compound; case; method; remark; result
unpassivated β-Si3N4 (10-10) surface; etch step HF(g) → F (on 1 Si) + H (on 1 N), with the surface's N-Si parted (HF splitting its H-F bond, starting over Si and N), periodic slab with a lateral area of 1.32 nm²; r²SCAN+rVV10; -; "ZPE correction to the activation energy from the adsorbed state -0.05 eV; zero-point energy correction to the TS energy with respect to the isolated reactants 0.03 eV; ΔE_ZPE of adsorption into the pre-reaction state 0.08 eV; ΔZPE_rxn (separated reactants → product) 0.14 eV"
otherwise H-covered Si(001)-(2×1) with SB steps (nonrebonded); reaction Si3H8(g) → SiH(SiH3)2* + H* (dissociative adsorption) at two neighbouring atoms of a step's edge (bare Si and bare Si), 4.73 nm² slab cell; r²SCAN+rVV10; its electronic state is in doubt; "zero-point energy correction to the activation energy from the adsorbed state -0.10 eV; ZPE correction to the transition state energy, referenced to the separated reactants -0.08 eV"
adsorbate-free AlAs(001)-c(4×4)β; reaction H2S(g) → SH* + H* (dissociative adsorption) at the two atoms of one dimer (bare As and bare As), middle dimer of its block, 1.28 nm² cell; r²SCAN+rVV10; -; "zero-point energy correction to the activation barrier from the adsorbed state -0.05 eV; ZPE correction to the TS energy (relative to separated reactants) -0.02 eV; change in zero-point energy upon adsorption, before any reaction 0.03 eV; ZPE contribution to the product energy relative to the separated reactants 0.03 eV"
bare p(2×2) reconstruction of Ge(100), dimers buckled; reaction AlCl3 → AlCl2* + Cl* (dissociative adsorption), 1.28 nm² slab cell; r²SCAN+rVV10; the saddle may be that of another motion; "zero-point energy correction to the activation energy from the adsorbed state -0.01 eV; ZPE correction to the transition state energy, referenced to the separated reactants 0.02 eV"
β-ZrF4(100) bearing one additional ZrF4 unit; ligand transfer F* + CCl4 → Cl* + CFCl3, which hands Cl to the added Zr atom (originally bonded to 6 F), lateral cell area of 1.54 nm²; r²SCAN+rVV10; the saddle may be that of another motion; "zero-point correction to the activation barrier from the adsorbed state 0.00 eV; ZPE correction to the transition-state energy (vs. separated reactants) 0.03 eV"
amorphous SiO2 with 1.4 free OH per nm²; etch step (*O)3Si(OH) + HF(g) → (*O)2SiF(OH) + *OH (HF breaking the Si-O back bond, with a neighbouring group of the surface as the proton's relay), at the Si that starts bonded to O at 1.62, O at 1.64, O at 1.64 and O at 1.66 Å, whose 1.64 Å bond breaks, 1.45 nm² cell; r²SCAN+rVV10; "one patch of a glass that a learned potential made; one site of one small amorphous model; other bonds change too; the surface is metastable, as it has a lower form"; "ZPE correction to the activation energy from the adsorbed state -0.04 eV; zero-point energy correction to the TS energy with respect to the isolated reactants 0.05 eV; ΔZPE_rxn (separated reactants → product) 0.11 eV"
α-Al2O3(0001) bearing 15.3 bridging OH per nm² (hydroxylated); reaction O-H* + SiBr4 → O-SiBr3* + HBr (first ligand exchange), periodic cell with a 1.37 nm² cross section; r²SCAN+rVV10; -; "zero-point energy correction to the activation barrier from the adsorbed state -0.04 eV; ZPE correction to the TS energy (relative to separated reactants) -0.03 eV; change in zero-point energy upon adsorption, before any reaction 0.01 eV; vibrational zero-point energy of the separated products relative to the separated reactants -0.14 eV"
clean GaAs (110) facet; "reaction AsH3(g) → AsH2* + H* (dissociative adsorption; AsH2 goes to the Ga atom and H to the Sb atom) at two bonded surface atoms (bare Ga and bare Sb), 1.35 nm² slab cell"; r²SCAN+rVV10; -; "zero-point energy correction to the activation energy from the adsorbed state -0.10 eV; ZPE correction to the transition state energy, referenced to the separated reactants -0.04 eV; ZPE(adsorbed state before reaction) − ZPE(separated reactants) 0.06 eV; change in zero-point energy from the separated reactants to the product 0.00 eV"
Ir(111) precovered with a quarter monolayer of fcc-hollow O in a (2×2) arrangement; reaction Ru(EtCp)2 → Ru(EtCp)* + EtCp* (dissociative adsorption), 1.02 nm² slab cell; r²SCAN+rVV10; the saddle covers only part of the step; "zero-point energy correction to the activation energy from the adsorbed state -0.01 eV; ZPE correction to the transition state energy, referenced to the separated reactants -0.10 eV"
bare TiN(100) surface; etch step CH3Cl(g) → CH3 (on 1 Ti) + Cl (on 1 Ti) (CH3Cl breaking its C-Cl bond), lateral cell area of 1.16 nm²; r²SCAN+rVV10; its electronic state is in doubt; "zero-point correction to the activation barrier from the adsorbed state -0.10 eV; ZPE correction to the transition-state energy (vs. separated reactants) -0.07 eV; ZPE correction to E_ads before reaction 0.03 eV; ΔE_ZPE for the reaction, from isolated reactants to product -0.07 eV"
bare monoclinic HfO2(-111); "reaction SiH3* → SiH2* + H* (further dissociation; following SiH3(NiPr2) → SiH3* + NiPr2*; the grafted Si is bonded to one O of the surface), periodic cell with a 1.31 nm² cross section"; r²SCAN+rVV10; -; "ΔZPE of the activation barrier -0.02 eV; zero-point correction to the reaction energy -0.01 eV"
bare InN(0001)-2×2 surface with In adatoms; "reaction B(C2H5)3(g) → B(C2H5)2* + C2H5* (dissociative adsorption; B(C2H5)2 goes to the In adatom and C2H5 to the In rest atom) at an adatom and the nearest rest atom (bare In and bare In), 1.30 nm² slab cell"; r²SCAN+rVV10; "its electronic state is in doubt; the path was followed in a higher electronic state; the surface has already gained unpaired spins"; "zero-point energy correction to the activation energy from the adsorbed state -0.08 eV; ZPE(adsorbed state before reaction) − ZPE(separated reactants) -0.02 eV"